DFT results

wurtzite AlN (P6_3mc, #186), Zr atom occupying an Al lattice site next to a C atom occupying a N lattice site (Zr_{Al}–C_{N}), ground-state configuration in each charge state by DD-r2SCAN (remark: not checked against measurements) -> E(−1/0) - E_VBM 6.06 eV, pressure coefficient of the energy separation from the VBM up to the (0/-1) level 10 meV/GPa, pressure derivative of the (0/-1) level depth below the conduction-band minimum 34 meV/GPa